First-principles data

crystal & symmetry & system & functional & remark & result \\
\hline
TaNi$_4$Ga & C2/m & (100) facet, 4.2 Å thick film & r2SCAN+rVV10 & - & N(E) within ~0.2 eV of E$_F$ 0.579 states/eV per atom \\
Ni$_7$In$_3$ & C2/m & (100) facet, 13.0 Å thick film & hybrid DFT (HSE06) & - & E$_{vac}$ − E$_F$ 4.24 eV \\
Mg3ScZn8 & P3m1 & neutral Zn vacancy (site 3 of 4), 36-atom cell, from the pure elements & BEEF-vdW & doubtful: it includes the strain energy of another functional's geometry & energy of formation 0.65 eV \\
ordered Mg$_{4.75}$Cd$_{0.25}$Au$_3$ & P312 & - & DFT (PBEsol) & doubtful & N(E) within ~0.4 eV of E$_F$ 0.326 states/eV per atom \\
IrRhCo$_2$ & I$\bar{4}$m2 & (100) facet, 3.6 Å thick film & HSEsol & - & calculated E$_{gap}$ 0.00 eV \\
CaNiSi$_2$ & P6$_3$/mmc & (11$\bar{2}$0) facet, 9.6 Å thick film & r2SCAN+rVV10 & - & E$_{vac}$ − E$_F$ 4.02 eV \\
NiCu$_4$Al$_2$ & R3m & - & EAM (force field) & - & V/N 13.1 A^3/atom \\
C15 TiCo2 & Fd-3m & Hf substituting for Co, 1 in 16 & DFT (r2SCAN) & - & cell length a 6.675 Å; ⟨d⟩ from the doped site to its 6 NNs 2.427 Å; volume change per atom 4.469 % \\
Nb4AlC2As & P-6m2 & - & DFT (r2SCAN) & - & N(E) within ~0.4 eV of E$_F$ 0.359 states/eV per atom \\
ordered Al$_2$Sn$_{0.5}$Si$_{0.5}$Se & I$\bar{4}$ & - & DFT (PBEsol) & - & direction-averaged hole mass m$_h$ (harmonic mean) 0.474 m0; Hill-averaged shear modulus G$_H$ 27.37 GPa; Hill Young's modulus E$_H$ 70.67 GPa; highest Γ-point phonon frequency of the simulation cell 423.4 cm⁻¹; excess enthalpy over a mechanical mixture of I$\bar{4}$2d Al$_2$SiSe and I$\bar{4}$2d Al$_2$SnSe 10.18 meV per atom; polycrystalline Poisson's ratio ν (Hill average) 0.291 \\
antiperovskite Ba$_3$SnO & Pm$\bar{3}$m & substitutional As impurity at the O site, 1 out of 8 & BEEF-vdW & doubtful & substitutional energy 4.92 eV \\
Co$_3$Pt$_4$Cu & P4/mmm & (110) facet, 5.7 Å thick film & HISS & doubtful: it includes the strain energy of another functional's geometry & surface energy σ 1.90 J/m2 \\
InGa2As2Sb & Cm & (010) surface, 6.3 Å film & DFT (r2SCAN) & - & CBM depth below vacuum 4.56 eV \\
ScNi$_4$As$_2$ & P4$_2$/mnm & (001) facet, 3.7 Å thick film & DFT (r2SCAN) & - & N(E) within ~0.2 eV of E$_F$ 0.810 states/eV per atom \\
ordered Ga$_{0.75}$Al$_{0.25}$BN$_2$ & P3m1 & substitutional Hg impurity at the B site (site 1 of 4), Hg doping level: 6.25% & DFT (r2SCAN) & - & cell length a 2.916 Å; length of lattice vector c 19.15 Å; ⟨d⟩ from the doped site to its 4 NNs 2.086 Å; volume change per atom 3.754 % \\
Ti2VMo2 & R-3m & Nb substituting for Ti, 1 in 14 & DFT (PBEsol) & - & substitutional energy 0.03 eV \\
ordered ZrFe$_4$Si$_{0.5}$Ge$_{1.5}$ & Amm2 & - & DFT (PBEsol) & - & ρ$_{calc}$ 8.133 g/cm³; average nearest-neighbour interatomic distance 2.376 Å; cell length a 3.734 Å; lattice parameter b 9.748 Å; length of lattice vector c 9.819 Å; mean interatomic distance between silicon and its 6 nearest neighbouring atoms 2.312 Å \\
AlIn2GaP3Sb & Pm & - & r2SCAN+rVV10+SOC & - & average electron effective mass 0.13 m0 \\
As$_4$SO$_3$ & P1 & - & r2SCAN+D3(BJ) & - & heat of formation -0.53 eV per atom \\
Hf$_2$TaSe$_3$Te$_3$ & P3m1 & neutral Se on the Te site (site 3 of 3), 36-atom simulation cell, with respect to the elemental phases & PET-MAD-S 1.6 (machine-learned potential) & doubtful: it includes the strain energy of another functional's geometry & energy of formation -0.94 eV \\
TlSe-type In$_{0.5}$Ga$_{0.5}$Te & - & (100) facet, 4.1 Å thick film & DFT (PBEsol) & - & surface energy σ 0.27 J/m2 \\
SrB$_2$C$_2$ & I4/mcm & (101) facet, 8.9 Å thick film & DFT (PBEsol) & - & surface energy σ 1.33 J/m2 \\
Ca$_3$Mg$_4$Y$_2$ & P$\bar{3}$m1 & (11$\bar{2}$0) facet, 11.0 Å thick film & DFT (PBEsol) & - & surface energy σ 0.77 J/m2 \\
RuIr$_3$ & P$\bar{6}$m2 & substitutional Pd impurity at the Ir site (next to 12 Ir), 1 out of 27 & DFT (PBEsol) & - & N(E) within ~0.4 eV of E$_F$ 1.018 states/eV per atom \\
Ag8CuSn2 & C2/m & - & HSEsol & - & calculated E$_{gap}$ 0.00 eV \\
InGa$_5$Te$_4$S$_2$ & Cm & 2D sheet, 1L & PBEsol+D3(BJ) & doubtful & IP 5.25 eV \\
gamma′-Cu$_3$Al & - & substitutional Au impurity at the Cu site (site 2 of 2), 1 out of 24 & DFT (r2SCAN) & - & N(E) within ~0.4 eV of E$_F$ 0.293 states/eV per atom \\
Rb2SiH5F & I4mm & - & hybrid DFT (HSE06) & - & calculated largest spacing between adjacent energy levels near the Fermi level 3.927 eV; calculated occupied-unoccupied gap 3.927 eV \\
ordered Ba$_{0.5}$Ca$_{0.5}$AuAs & P$\bar{3}$m1 & neutral interstitial Ba, 24-atom simulation cell, with respect to the elemental phases & MACE-MPA-0 (machine-learned potential) & doubtful: a label or description may not fit the structure that was computed & energy of formation 2.03 eV \\
Zr$_4$C$_2$SbS & P$\bar{6}$m2 & neutral S-site vacancy, 32-atom simulation cell & hybrid DFT (HSE06) & - & N(E) within ~0.4 eV of E$_F$ 0.335 states/eV per atom \\
Fe$_2$Hf$_3$Si$_4$ & C2/m & - & DFT (r2SCAN) & - & heat of formation -0.62 eV per atom \\
CaHf$_4$Zn$_5$ & P4/mmm & (110) facet, 9.4 Å thick film & DFT-LDA & - & N(E) within ~0.2 eV of E$_F$ 0.834 states/eV per atom \\